Computed values

formula  case  theory  remark  energy of two hydroxyls relative to the intact molecule [eV]
one absorbed water molecule (undissociated or split into a hydroxyl pair) in amorphous InGaZnO4 prepared at a cooling rate of 3 K/ps  at a site beside a void where it rests at charge 0 as two hydroxyls, with O bonded to Zn at 1.94 Å, Zn at 2.10 Å, In at 2.24 Å, and O bonded to Zn at 2.13 Å, In at 2.23 Å, In at 2.26 Å  HSE06 (relaxed in HSE06)  a learned potential made the glass; not checked against measurements, and a related check on crystals missed; one site in one model  -0.56
one added water molecule (whole or as two hydroxyls) in amorphous In-Ga-Zn oxide (In:Ga:Zn = 2:1:2)  at a site beside a void where it rests at charge 0 as two hydroxyls, with O bonded to Ga at 2.10 Å, Zn at 2.19 Å, In at 2.28 Å, and O bonded to Ga at 1.92 Å, Zn at 2.20 Å, In at 2.22 Å  r2SCAN meta-GGA  a learned potential made the glass; not checked against measurements, and a related check on crystals missed; one site in one model  -0.10
H2O/2OH defect from one additional water molecule in amorphous In-Ga-Zn-O (cation composition 3:1:2)  at a site beside a void where it rests at charge 0 as two hydroxyls, with O bonded to Zn at 2.05 Å, In at 2.23 Å, In at 2.36 Å, and O bonded to In at 2.07 Å, In at 2.15 Å  HSE06 hybrid DFT  a learned potential made the glass; not checked against measurements, and a related check on crystals missed; one site in one model  -0.33
one added water molecule (whole or as two hydroxyls) in amorphous In-Ga oxide (In:Ga = 2:1)  at a site beside a void where it rests at charge 0 as two hydroxyls, with O bonded to Ga at 1.86 Å, In at 2.16 Å, and O bonded to Ga at 1.87 Å, In at 2.17 Å  HSE06 (relaxed in HSE06)  a learned potential made the glass; not checked against measurements, and a related check on crystals missed; one site in one model  -0.73